formula  symmetry  system  theory  remark  result
bare Si(100), with buckled dimers (p(2×2)) versus amorphous Si2N2O with 1.7 NH2, 3.4 OH and 3.4 NH per nm²  -  initial uptake of SiH4 with no inhibitor, 10 Pa precursor partial pressure  transition-state theory on r2SCAN+rVV10 (no better than guessing on published processes)  this method missed its lab check on sticking probabilities; first steps on ideal surfaces, not a film's selectivity; one patch of a glass that a learned potential made; the slab has a lower form; this approach missed its lab check on selectivity  log10[r_uptake(bare Si)/r_uptake(Si2N2O)] at 400 °C 9.1; log10[r_uptake(bare Si)/r_uptake(Si2N2O)] at 500 °C 7.8; log10[r_uptake(bare Si)/r_uptake(Si2N2O)] at 600 °C 6.1
CH3CO* → CH3C* + O* on Co/Si-terminated CoSi2(110)  -  -  RPBE//rev-vdW-DF2  not checked against measurements  reaction energy at infinite separation of the adsorbed species -1.11 eV
GaN (wurtzite), Be content 25% and Sn content 25% of cation sites  -  unstressed, disorder represented by a single Ga24Be12Sn12N48 quasirandom cell  HSE06 hybrid DFT  not checked against measurements  open-circuit longitudinal sound velocity along the c axis 7.59 km/s
transition state in the aqueous cleavage of the Sn-O bond of Sn(OH)3-OSn(OH)3 (a cluster model of SnO2) by OH⁻  -  no further explicit waters, etchant at 1 mol/L, hydrolysis; at this point: Sn-O breaks  B3LYP-D4/C-PCM  -  Sn-O bond distance (bond to the leaving group) 3.217 Å; imaginary frequency magnitude 81 1/cm
solid Ti(C7H9N)Br4 (C7H9N has SMILES Cc1cccc(C)n1)  -  molecular C2 phase with a 2-formula-unit primitive cell  rev-vdW-DF2  -  calculated density 2.480 g/cm³; unique-axis cell parameter 9.838 Å; Γ-point frequency of the lowest optical branch 21 1/cm
Σ29 (423)[11-2] symmetric tilt grain boundary in diamond-cubic C  -  -  HSE06 hybrid DFT  not checked against measurements; may not be converged  W_sep 8.69 J m-2
Sn in place of one Si atom 2.1 Å below the Ru/Si-terminated CsCl-type RuSi(110) surface  -  -  rev-vdW-DF2  this method missed its lab check on pure metals  impurity formation energy E_form for Sn in place of Si, relative to the elemental solids α-Sn and Si 2.17 eV; E_seg (vs. equivalent site 4.2 Å deep, negative when this site is preferred) 0.00 eV
bare monoclinic ZrO2(-111)  -  etch step *ZrF + HF(g) → *ZrF-F + H (on 1 O) (HF splitting its H-F bond; once the site has reacted with 1 HF), 1.33 nm² cell  ωB97M-V//r2SCAN+rVV10  not checked against measurements  E_ads of the reactant prior to reaction (more negative = stronger binding) -1.18 eV; energy of reaction, separated reactants to product -1.51 eV
aqueous equilibrium [MoO3(OH)]⁻ + C4H6O6 ⇌ [MoO2(C4H4O6)(OH)(H2O)]⁻  -  ligand, in any protonation state: L-tartrate  PBE0-D3(BJ)/SMD//B3LYP-D4 with 12 explicit outer waters  not checked against measurements, and ωB97M-V/SMD's mean absolute error on binding constants is 1.8 log units  log K value for the reaction at 25 °C 0.2
germanium (Ge)  Fd-3m  under (001)[100] shear, all other stress components relaxed  r2SCAN meta-GGA  -  shear component of the Cauchy stress at an imposed shear strain of 1.4% 0.93 GPa; shear component of the Cauchy stress at an imposed shear strain of 3.5% 2.32 GPa; shear component of the Cauchy stress at an imposed shear strain of 7% 4.54 GPa; shear component of the Cauchy stress at an imposed shear strain of 10.5% 6.65 GPa; shear component of the Cauchy stress at an imposed shear strain of 14% 8.24 GPa; shear component of the Cauchy stress at an imposed shear strain of 17.5% 9.49 GPa
monoclinic hafnium dioxide  -  interstitial iron atom, charge state 0, total spin 1, approximate point group C1  DD-PBE0 on HSE06 geometries  -  N↑ − N↓ summed over all Fe atoms 2.53 electrons; N↑ − N↓ summed over all Hf atoms -0.47 electrons; N↑ − N↓ summed over all O atoms -0.07 electrons
AlCl3 adsorbed on the bare (100) facet of Ni  -  associative (non-dissociative) adsorption at 1.04 nm⁻²  r2SCAN+rVV10  at best metastable, as a reacted form is lower in r2SCAN+rVV10  minimum Al-Ni distance between adsorbate Al and surface Ni 2.26 Å; minimum Cl-Ni distance between adsorbate Cl and surface Ni 2.33 Å; maximum change in Al–Cl bond length upon adsorption 0.272 Å
gaseous SiF3(acac)⁺  -  doublet, rearranged, cation of: (acetylacetonato)trifluorosilane  ωB97X-D3(BJ)  -  shortest d(Si–F) 1.559 Å; shortest d(Si–O) 1.687 Å
4H-silicon carbide  -  interstitial gold atom, lowest-energy structure taken separately for each charge  HSE06 hybrid DFT  not checked against measurements  ε(+2/+1) − E_VBM at ΔV/V = -1.5% (hydrostatic) 0.560 eV; ε(+2/+1) − E_VBM at ΔV/V = +1.5% (hydrostatic) 0.543 eV; (+2/+1) charge transition level above the VBM at -2% biaxial strain in the (001) plane 0.560 eV; (+2/+1) charge transition level above the VBM at +2% biaxial strain in the (001) plane 0.472 eV; thermodynamic transition level (+2/+1) relative to the valence band maximum, uniaxial stress along [100] giving -1% strain, energetically preferred orientation 0.512 eV; thermodynamic transition level (+2/+1) relative to the valence band maximum, uniaxial stress along [100] giving +1% strain, energetically preferred orientation 0.517 eV
ordered Hf0.5Zr0.5O2  Pc  silicon incorporated on the hafnium sublattice adjacent to a vacancy on the oxygen sublattice, -2 charge state, polar o-phase, Hf and Zr ordered on alternate (001) planes, O site with O–Hf = 2.04–2.13 Å (×2) and O–Zr = 2.17 Å (×1)  r2SCAN meta-GGA  such values missed their lab check  initial-state O 1s core-level shift ΔE_B with respect to the perfect crystal for the atom at 1.9 Å from the defect centre 0.35 eV; initial-state O 1s core-level shift ΔE_B with respect to the perfect crystal for the atom at 2.1 Å from the defect centre 0.22 eV; O 1s binding energy shift from the defect-free crystal in the initial-state approximation, for one atom 2.8 Å from the defect centre (lower value of 2 site types at this distance) -0.90 eV; initial-state chemical shift of the oxygen 1s binding energy, referenced to the perfect lattice, for the atom with the higher value of 2 distinct kinds lying 2.8 Å from the centre of the defect -0.80 eV; initial-state O 1s core-level shift ΔE_B with respect to the perfect crystal for the atom at 2.9 Å from the defect centre -0.09 eV; initial-state O 1s core-level shift ΔE_B with respect to the perfect crystal for the atom at 3.1 Å from the defect centre -0.84 eV
c-silicon  -  substitutional iridium atom  DD-RSH-CAM  -  ZPL position for hole capture by a center of charge 0 0.56 eV
clean Mo(110)  -  bis(ethylbenzene)molybdenum adsorbed on a full inhibitor layer of trimethoxy(propyl)silane (bound by Si(nPr)(OMe)3 → SiC5H13O2* + CH2O* + ½ H2; 2.0 per nm²), at a gas pressure of 10 Pa, in a 1.54 nm² simulation cell  transition-state theory on r2SCAN+rVV10  not checked against measurements; with estimated vibrations  common logarithm of the fraction of sites occupied by the intact molecule at equilibrium at 250 °C, disregarding reactions -7.2
F at the coincidence interface of Rh(111) with N-terminated wurtzite AlN(000-1)  -  one solute atom per 0.75 nm², matched at 4:3 surface cells, rotated by 30°, AlN strained by -0.1% and -0.1%  GGA-PBEsol  the same calculation in r2SCAN missed its lab check; an idealized interface, with no sites tried inside the AlN; a lower, rearranged form isn't counted; a lower, rearranged form on a fracture surface isn't counted; includes a transfer of charge that parted faces wouldn't have  change in ideal work of separation per segregant atom, Rice-Wang thermodynamic model, segregant on the AlN fracture surface (negative if embrittling) -1.84 eV
a-SiO2 functionalized with OH at 4.1 groups/nm²  -  surface O atom (bonded to Si, and to Hf of the adsorbate; accepting an H bond from O; 0.6 Å below the adsorbate-free surface's top heavy atom; one of 2 alike) beside the adsorbed product of the step O-H* + O-Hf(C5H5)(NMe2)2* → (O)2Hf(C5H5)(NMe2)* + HNMe2 (earlier: HfCp(NMe2)3 binds at O-H and loses NMe2 as HNMe2), θ = 0.69 nm⁻²  r2SCAN on r2SCAN+rVV10 geometries  one small patch, and a learned potential made the glass; the surface is metastable, as it has a lower form; the product may have lower forms  ground-state QTAIM charge of O -1.47 e; Bader atomic charge q(O) in the core-hole final state, hole charge counted -0.84 e
beta-silicon nitride  P63/m  platinum incorporated on the silicon sublattice, spin magnetic moments of 0 and 1 μB in charge states -2 and -3, respectively  HSE06 hybrid DFT  the spin is unsure; such values missed their lab check  energy released on relaxing charge state -2 from the equilibrium geometry of charge state -3 to its own 1.12 eV; S (q = -2, from the q = -3 geometry) 35; energy of the effective phonon mode at charge -2, 1D configuration coordinate for the -2/-3 transition 27 meV; energy released on relaxing charge state -3 from the equilibrium geometry of charge state -2 to its own 1.20 eV; S (q = -3, from the q = -2 geometry) 27; energy of the effective phonon mode at charge -3, 1D configuration coordinate for the -2/-3 transition 39 meV
O3 adsorbed on Ru(0001), with a full layer of H in fcc hollows  -  coverage 0.99 per nm², intact  r2SCAN+rVV10  not checked against measurements; at best metastable, as a reacted form is lower in r2SCAN+rVV10; a bond of the surface opens  adsorbate binding energy E_b (more negative = stronger binding) -1.65 eV
Ta cluster with 6 atoms on Cu(111)  -  best structure from the search, no reaction with the substrate  GGA-PBEsol  the same calculation in r2SCAN+rVV10 missed its lab check; a larger cell may hold a lower, longer shape  energy gain per atom on clustering of isolated adatoms (positive if clustering is favorable) 2.53 eV; energy required to detach a single atom from the cluster onto the bare surface as an isolated adatom 3.18 eV; formation energy per atom with respect to bulk metal 1.82 eV; binding energy per atom relative to free atoms (positive = bound) 7.11 eV; ΔE of fission into supported clusters of size 4 and 2 3.46 eV
SiMe3Cl adsorbed on hydroxylated bixbyite Y2O3(111), with 3.1 bridging OH per nm²  -  coverage 0.52 per nm², reacted: split into SiC3H9 (on O) and Cl (on Y), 1 Si-Cl bond opened  r2SCAN+rVV10  not checked against measurements; other products may be lower  E_ads for reactive adsorption from the gas phase (negative if exothermic) -3.09 eV
clean monoclinic WO3(001)  -  ordered monolayer of the thiol C12H23F3S (R-SH → RS* + H*, R = 12,12,12-trifluorododecyl, H* on a surface anion), 3.69 molecules/nm², 2 per cell  rev-vdW-DF2  this kind of calculation missed its lab check; such changes were mostly too negative; protons moved, so the layer isn't quite the equation's product  work function shift ΔΦ on coating (vacuum-level step, excluding band bending) 0.13 eV
TaC  Fm-3m  Ag on C's site, rich limits set by the pure elements or spontaneous vacancies, ignoring other compounds  r2SCAN meta-GGA  not checked against measurements  dissolution energy of Ag from bulk Ag (Ta-rich) 5.51 eV; dissolution energy of Ag from bulk Ag (C-rich) 6.14 eV
gaseous Ni(O)H  -  name: hydridooxonickel  r2SCAN-D4//ωB97X-D3(BJ)  not checked against measurements  vertical detachment energy (VDE) of the anion 2.79 eV
sapphire (aluminium oxide)  -  carbon incorporated on the aluminum sublattice adjacent to carbon incorporated on the oxygen sublattice, charge -1, C1 symmetry, local vibrational mode: the highest of 3, shared by the defect's C and C  PBEsol at r2SCAN's lattice  its lab check passed, but had no case like this  harmonic wavenumber 1562 1/cm
Cl on O's site in amorphous In-Ga oxide (In:Ga = 1:1)  -  at an O site originally bonded to Ga at 1.88 Å, Ga at 1.90 Å, In at 2.18 Å  HSE06 (relaxed in HSE06)  a learned potential made the glass; not checked against measurements; one site in one model; may include the glass's own relaxation  charge-state transition level (1+/1-) under the CBM -0.74 eV
regular O atom near the a-Al2O3/a-InGaZnO4 interface  -  1.2 Å into the amorphous Al2O3 from interface 1, total charge +1, reaction: O-H → H on another O, sought towards the channel's middle  HSE06 + transition-state theory with a kT/h prefactor  one path at one site in one model; the products have a lower arrangement; not checked against measurements  log10 of the reverse-reaction rate per second with zero-point vibrational energy correction, 125 °C 1.5; log10 of the reverse-reaction rate per second with zero-point vibrational energy correction, 400 °C 6.4
r-TiO2 (rutile phase)  -  P42/mnm phase, (001) film under 50% of the coherent epitaxial strain for IrO2  GGA-PBEsol  not checked against measurements  ΔE_strain relative to the unstrained structure 12.1 meV per formula unit; avg. in-plane stress (tensile +, compressive −) -4.9 GPa; biaxial misfit strain (+ tensile, − compressive) -1.31 %
gaseous SiHClBrI  -  name: bromochloroiodosilane  PBE0-D3(BJ)//ωB97X-D3(BJ)  not checked against measurements  adiabatic EA 1.20 eV; vertical detachment energy (VDE) of the anion 2.71 eV
amorphous indium gallium zinc oxide with an atomic ratio of In:Ga:Zn = 3:1:2  -  Zn atom (bonded to 4 O; to 5 O without the defect; 3.44 Å from the defect) at an O vacancy (charge +2; the missing O was bonded to 2 In and 1 Ga; nearest metals Ga at 2.4 Å, In at 2.6 Å, Ga at 3.2 Å, In at 3.3 Å and Zn at 3.4 Å)  HSE06 on r2SCAN geometries  such values missed their lab check; a learned potential made the glass  C_Q(⁶⁷Zn) -30.7 MHz